Compound & Case & Theory & Remark & Result \\
\hline
Sn at the Cu(111)/TaN(0001) coincidence interface with Ta-terminated WC-type TaN & minimum-energy site, areal solute density 1/0.66 nm⁻², commensurate 4:3 surface cells, θ = 30°, ε(TaN) = -0.6%, -0.6% & r2SCAN & an idealized interface, with no sites tried inside the TaN & shortest Sn-Cu distance from the solute 2.48 Å; shortest Sn-Ta distance from the solute 2.91 Å; net atomic charge of the Sn solute (Bader) 0.03 e; site volume of the Sn solute from Voronoi tessellation 13.5 Å³ \\
interfacial Sn in the Cu(111)/N-TiN(111) coincidence interface (N-terminated TiN) & minimum-energy site, areal solute density 1/0.66 nm⁻², commensurate 4:3 surface cells, θ = 30°, ε(TiN) = -2.4%, -2.4% & r2SCAN & an idealized interface, with no sites tried inside the TiN & shortest Sn-Cu distance from the solute 2.60 Å; net atomic charge of the Sn solute (Bader) 0.37 e; site volume of the Sn solute from Voronoi tessellation 12.7 Å³ \\